DFT results

## bixbyite In2O3, Ru dopant on an In site (Ru_In), charge +1, spin 1, on the In site with 6 O at a mean 2.18 Å, about Ci symmetry, nucleus: In with 6 O at 2.12 to 2.30 Å, 3.34 Å from the atom with the most spin, mean of 2 alike
DD-PBE0 on HSE06 geometries results
remark: the isotropic part lacks core polarization
isotropic hyperfine coupling constant a_iso for ¹¹⁵In: 71.7 MHz
¹¹⁵In anisotropic HF coupling A_aniso (A∥ = A_iso + 2A_aniso): 3.21 MHz